First-principles data

With PBE, we obtain for γ-trigermanium tetranitride (+2% uniaxial deformation along [110]) a CBM effective mass of 0.18 mₑ. Calculations on Cs2Tl2Br3Cl3 (space group Fmm2) (-0.8% uniaxial deformation along [010]) with r2SCAN+D4 yield a CBM effective mass of 0.27 mₑ. With PBE+D3(BJ), we obtain for a sheet of GeSnS2Se2 (remark: doubtful: the gap is so narrow that the bands may be inverted) a CBM effective mass of 0.33 mₑ. Calculations on beta-Zr2N2S (-3% uniaxial deformation along [1-100]) with r²SCAN yield a CBM effective mass of 0.42 mₑ. Calculations on Mg2SnGeN4 (space group Pc) ((001) plane strained biaxially by -1%) with mBJ yield a CBM effective mass of 0.30 mₑ. Calculations on Cd3ZnSe4 (space group Cm) (+2% biaxial strain in the (010) plane) with GLLB-SC yield a CBM effective mass of 0.10 mₑ. Calculations on Cd2ZnTe3 (space group Cmc21) ((010) plane strained biaxially by +1%) with PBEsol yield a CBM effective mass of 0.06 mₑ. With PBEsol, we obtain for In2GaAlO6 (space group Cm) a CBM effective mass of 0.21 mₑ. With PBE+D3(BJ), we obtain for Bi3SbS6 (space group R-3m) a CBM effective mass of 0.19 mₑ. Calculations on CdMgSSe (space group Pmm2) with PBE yield a CBM effective mass of 0.17 mₑ. With PBE+D3(BJ), we obtain for KBe2BO3F2 (space group R32) a CBM effective mass of 0.64 mₑ. With PBE, we obtain for SnSi4C5 (space group R3m) (+1.6% uniaxial deformation along [0001]) a CBM effective mass of 0.34 mₑ. With PBE, we obtain for rutile germanium(IV) oxide (under uniaxial strain of +1.6% in the [100] direction, other dimensions fixed) a CBM effective mass of 0.20 mₑ. Calculations on Sc2GaAlO6 (space group Cm) (+0.75% uniaxial deformation along [100]) with PBEsol yield a CBM effective mass of 0.57 mₑ. With GFN1-xTB (tight binding), we obtain for WMo3S8 (space group P-6m2) ((0001) plane strained biaxially by +1%) (remark: doubtful: it relaxed to a cell whose proportions differ from the given one's by over 8%) a CBM effective mass of 0.84 mₑ. With PBEsol, we obtain for Pb3CdSSe3 (space group R3m) ((0001) plane strained biaxially by +1%) a CBM effective mass of 0.12 mₑ. With PBE, we obtain for Ba4Zn2AsPBi2 (space group Cm) (under biaxial strain of +3% in the (001) plane, other dimensions fixed) a CBM effective mass of 0.73 mₑ. With PBE, we obtain for ScInSiGeO7 (space group P1) a CBM effective mass of 0.43 mₑ. Calculations on GeTiO3 (space group Amm2) with r²SCAN (remark: doubtful) yield a CBM effective mass of 1.21 mₑ. Calculations on hexagonal InGaO3 (space group P63/mmc) ((11-20) plane strained biaxially by -4.5%) with LDA yield a CBM effective mass of 0.22 mₑ. Calculations on TiO2 (space group P42/nmc) (on the lattice of ZrO2) with PBEsol yield a CBM effective mass of 0.71 mₑ. In experiments on unstrained TiO2 (anatase, I41/amd), the electron mass is 1 m_e (smallest effective mass, slightly oxygen-deficient). With PBEsol+SOC, we obtain for WMoS4 (space group P-6m2) (-2.4% biaxial strain in the (0001) plane) a CBM effective mass of 0.45 mₑ. Calculations on HfSn3O8 (space group C2/m) with GLLB-SC yield a CBM effective mass of 0.32 mₑ. With PBE, we obtain for GeSi5C6 (space group P31m) a CBM effective mass of 0.37 mₑ. With BLYP, we obtain for CsAuAgCl3 (space group Ama2) (under biaxial strain of +3.6% in the (001) plane, other dimensions fixed) a CBM effective mass of 0.88 mₑ. With GLLB-SC, we obtain for Sc2AlN3 (space group C2/m) (-4.5% uniaxial deformation along [100]) a CBM effective mass of 0.35 mₑ. With PBEsol, we obtain for HfZrO4 (space group Pc) (+1% biaxial strain in the (100) plane) a CBM effective mass of 1.28 mₑ. With PBE+D3(BJ), we obtain for Ga3NSe3 (space group P-62m) (1.5 GPa) (remark: doubtful) a CBM effective mass of 0.22 mₑ. With PBEsol, we obtain for MgSnO3 (space group Pm-3m) a CBM effective mass of 0.22 mₑ. With PBEsol, we obtain for Y2Sc3In2N7 (space group R3m) ((0001) plane strained biaxially by -0.5%) a CBM effective mass of 0.42 mₑ. With SCAN, we obtain for Ga8PAs7 (space group Cm) (shear strain of +3.6% between the [001] and [010] directions) a CBM effective mass of 0.03 mₑ. With r²SCAN, we obtain for LaScAl2O6 (space group P-3m1) ((10-10) plane strained biaxially by -0.5%) a CBM effective mass of 2.28 mₑ.